First-principles data

Within ωB97M-V/SMD//B3LYP-D4, the aqueous Al–P oxidation reaction between H₂O₂ and the AlCl₂(H₂O)–PH₂ molecular cluster model of AlP (3 further explicit waters, etchant at 1 mol/L, multistep oxidation) (remark: this method missed its lab check; probably too high, as this functional overestimates saddles with a long O-O bond; includes the metal's uptake of water; the metal may hold too few waters) is found to have a Gibbs energy of the fourth transition state relative to the separated reactants (P-O forms, Al-P breaks, O-O breaks and 2 H transfers, 25 °C) of 20.3 kJ/mol.
Within PBE0-D3(BJ)/SMD//B3LYP-D4, the aqueous oxidation of the In-As bond of In(OH)2(H2O)-AsH2 (a cluster model of InAs) by H2O2 (no further explicit waters, etchant at 1 mol/L, multistep oxidation) (remark: this method missed its lab check; includes the metal's uptake of water; the metal may hold too few waters) is found to have a Gibbs free energy of the fourth transition state (In-As bond cleavage) relative to the separated reactants at 25 °C of -223.1 kJ mol⁻¹ and a Gibbs energy ΔG of the post-reactive complex relative to the reactants at infinite separation (25 °C) of -245.2 kJ mol⁻¹.
the aqueous cleavage of the Si-N bond of Si(NH2)F2-NHSiH3 (a cluster model of silicon nitride) by F⁻ with NH4⁺ (3 further explicit waters, etchant at 1 mol/L, its parts already together, associative path) was studied in ωB97M-V/C-PCM//B3LYP-D4 (remark: this method missed its lab check), where its fourth transition-state free energy with respect to infinitely separated reactants (hydrogen transfer, 25 °C) equals -23.2 kJ mol⁻¹, its G(INT4, adduct) − G(separated reactants) at 25 °C equals -52.1 kJ mol⁻¹, its ΔG(TS5, Si-N breaking) at 25 °C relative to separated reactants equals -22.7 kJ mol⁻¹ and its Gibbs energy ΔG of the post-reactive complex relative to the reactants at infinite separation (25 °C) equals -59.6 kJ mol⁻¹.
Within LC-ωPBE-D3(BJ)/SMD//B3LYP-D4, the aqueous cleavage of the Si-N bond of Si(NH2)2-NH in the ring Si(NH2)2NH(SiH2NH)3 (a cluster model of silicon nitride) by water (3 further explicit waters, in pure water, associative path) (remark: this method missed its lab check) is found to have a Gibbs free energy of the fourth transition state (Si-N bond cleavage) relative to the separated reactants at 25 °C of 28.9 kJ mol⁻¹ and a Gibbs energy ΔG of the post-reactive complex relative to the reactants at infinite separation (25 °C) of -39.9 kJ mol⁻¹.